Calculated properties

Within MVS, BiO$_{7}$SbTe$_{2}$ (C2) is found to have a mean electron mass of 0.77 electron masses.
Within GGA-PBEsol, NTiZr$_{3}$ (R$\bar{3}$m) is found to have a density of states within about 0.4 eV of the Fermi level of 0.916 states/eV per atom.
Ag$_{2}$Cu$_{3}$ (I4/mmm) was studied in r2SCAN meta-GGA, where its density of states within about 0.2 eV of the Fermi level equals 0.284 states/eV per atom.
Sb substituting for Si in Zr5Si3 (P-31m) (1 in 18) was studied in GGA-PBEsol, where its substitution energy equals 0.43 eV.
Within GGA-PBEsol, Ga$_{3}$Mn$_{2}$Ti (Cmmm) is found to have a density of states within about 0.2 eV of the Fermi level of 0.639 states/eV per atom, a spin polarisation near the Fermi level of 3.53 %, a shear modulus (Hill average) of 64.60 GPa, a Young's modulus (Hill average) of 164.6 GPa, a largest spin moment on one atom of 2.646 μB and a Poisson's ratio (Hill average) of 0.274.
Within GGA-PBEsol, F$_{5}$MnRb$_{2}$ (P4/mmm) (remark: not the ground state) is found to have a net moment of 0.50 μB per atom.
The V$_{Sb}$[0] defect (site 4 of 6) in AsIn$_{7}$Sb$_{6}$ (R3m) (42-atom host supercell) was studied in r2SCAN meta-GGA, where its mean outward shift of the defect site's first shell of neighbours equals -0.444 Å and its largest shift of a host atom equals 0.562 Å.
The Ge$_{Ga}$ defect (site 1 of 3) in FeGa (R$\bar{3}$m) (on 1 of 13 sublattice sites) was studied in r2SCAN meta-GGA, where its density of states within about 0.4 eV of the Fermi level equals 0.475 states/eV per atom, its spin polarisation near the Fermi level equals -56.33 %, its net spin moment of the cell equals 29.22 μB and its largest spin moment on one atom equals 2.555 μB.
Within GGA-PBEsol, BaGaO$_{5}$Ta(110) surface (C2/c) (10.7 Å slab) is found to have an ionization potential of 5.48 eV.
Cl$_{6}$MgV$_{2}$ (C2/m) was studied in HSE12 (remark: not the ground state), where its net moment equals 0.67 μB per atom.
Within r²SCAN+rVV10, Cu$_{3}$Ni(110) surface (P4/mmm) (3.5 Å slab) is found to have a surface energy of 2.21 J/m².
Within vdW-DF-C09, a neutral Co vacancy in CoCuAl4 (P3m1) (24-atom cell, from the pure elements) (remark: doubtful: it includes the strain energy of another functional's geometry) is found to have a defect formation energy of 1.40 eV.
Within SevenNet-0 (machine-learned potential), AlFe$_{2}$W(110) surface (P4/mmm) (16.1 Å slab) is found to have a surface energy of 2.14 J/m².
Within WC, Au$_{2}$CaGaGe(100) surface (P4/nmm) (4.3 Å slab) (remark: doubtful) is found to have a density of states within about 0.2 eV of the Fermi level of 0.406 states/eV per atom.
The (010) surface of imiterite (Ag$_{2}$HgS$_{2}$) (11.8 Å slab) was studied in r²SCAN+D3(BJ)-ATM, where its ionization potential equals 5.53 eV.
Within HISS, AuCl$_{4}$K$_{5}$ (C2/m) is found to have a theoretical widest gap near the Fermi level of 3.999 eV and a theoretical gap between filled and empty levels of 3.999 eV.
Al$_{2}$GaPSb$_{2}$(100) surface (Imm2) (10.5 Å slab) was studied in MS1 (remark: doubtful: it includes the strain energy of another functional's geometry), where its surface energy equals 0.63 J/m².
MgPt$_{2}$Si$_{2}$(010) surface (C2/m) (10.3 Å slab) was studied in GGA-PBEsol, where its density of states within about 0.2 eV of the Fermi level equals 0.375 states/eV per atom.
The V$_{Pd}$[0] defect in Cs$_{2}$H$_{2}$Pd (Pnnm) (vs. pure elements, 30 atoms/cell) was studied in DFT-LDA (remark: doubtful: it includes the strain energy of another functional's geometry), where its defect formation energy equals 1.01 eV.
Within WC, the Hg$_{Li}$ defect in LiN$_{2}$V (I$\bar{4}$2d) (on 1 of 8 sublattice sites) (remark: doubtful: it includes the strain energy of another functional's geometry) is found to have a substitution energy of 3.04 eV.
Al$_{10}$NbRu$_{2}$TaTi$_{2}$ (I4/mmm) was studied in HSE06 hybrid DFT, where its volume equals 15.3 Å³ per atom.
The Zn$_{Ni}$[0] defect (4-fold site) in Ga$_{4}$Ni$_{3}$Y$_{2}$Zn (P$\bar{4}$m2) (30-atom host supercell) was studied in GGA-PBEsol, where its density of states within about 0.4 eV of the Fermi level equals 0.573 states/eV per atom.
Within HSE06 hybrid DFT, CrF$_{6}$InSc(100) surface (C2) (8.7 Å slab) is found to have a mean distance to the nearest neighbour of 1.989 Å, a distance between the film's outermost nuclei of 8.202 Å and a shortest distance between two atoms of 1.863 Å.
AgGeSc(11$\bar{2}$0) surface (P$\bar{6}$m2) (10.8 Å slab) was studied in optPBE-vdW, where its work function equals 4.39 eV.
The (101) surface of Pt2Ni5 (I4/mmm) (7.9 Å film) was studied in DFT-LDA, where its net moment equals 0.56 μB per atom.
Within MACE-MPA-0+D3(BJ) (machine-learned potential), Sc4SbAs3O12 (R3m) is found to have an elastic Debye temperature of 403.7 K.
Within GGA-PBEsol, CrGa$_{3}$Ti$_{4}$ (I4/mmm) is found to have a theoretical band gap of 0.00 eV.
Within GGA-PBEsol, the Hf$_{Ta}$[0] defect in HfN$_{4}$TaZr$_{2}$ (P$\bar{6}$m2) (32-atom host supercell) is found to have a density of states within about 0.4 eV of the Fermi level of 0.309 states/eV per atom.
CuKTe(11$\bar{2}$0) surface (P6$_{3}$/mmc) (8.8 Å slab) was studied in r²SCAN+SOC, where its surface energy equals 0.38 J/m².
Within HSE12s, Bi4Ge3O12 (I-43d) is found to have a theoretical widest gap near the Fermi level of 5.235 eV and a theoretical gap between filled and empty levels of 5.235 eV. Measurements on it find a band gap of 4.1 eV (eulytite, 298 K, approximate).
The Ge$_{Si}$ defect in Nb$_{4}$SiZn (P4/mcc) (on 1 of 4 sublattice sites) was studied in r2SCAN meta-GGA, where its density of states within about 0.4 eV of the Fermi level equals 0.663 states/eV per atom.
Within GGA-PBEsol, InSc$_{2}$Se(11$\bar{2}$0) surface (R$\bar{3}$m) (7.3 Å slab) is found to have a density of states within about 0.2 eV of the Fermi level of 0.836 states/eV per atom.